First-principles data

## Nb₃B₄ in Immm, [100] axis strained uniaxially by +3.6%
optPBE-vdW results
D(E) averaged from about 0.2 eV below to about 0.2 eV above EF: 0.299 states/eV per atom

## Mo₅Pt₄Mn in P4/mmm
LDA results
remark: doubtful
D(E) averaged from about 0.2 eV below to about 0.2 eV above EF: 0.861 states/eV per atom

## Co₄Ag₃ in R-3m, [11-20] axis strained uniaxially by +1.5%
r2SCAN results
D(E) averaged from about 0.2 eV below to about 0.2 eV above EF: 0.612 states/eV per atom
spin polarization near the Fermi level: -58.39 %
largest local spin magnetic moment μ_spin: 1.998 μB
energy difference ΔE with respect to the unstrained lattice: 1.418 meV/atom
uniaxial stress (tension positive): 2.204 GPa

## ZrNbW in Imma
rev-vdW-DF2 results
D(E) averaged from about 0.2 eV below to about 0.2 eV above EF: 1.068 states/eV per atom